DFT results

[r2SCAN] zinc-blende GeSi [F-43m], Pt on Ge's site, ordered model, neutral (remark: rough, as its electronic state depends on the k-points; rough, as an atom is too loosely held to be harmonic): radial force constant kr between Pt and each of its 3 nearest Si neighbours = 8.6 eV/Å², Pt–Si stretching force constant for the 4th nearest Si atom = 9.5 eV/Å²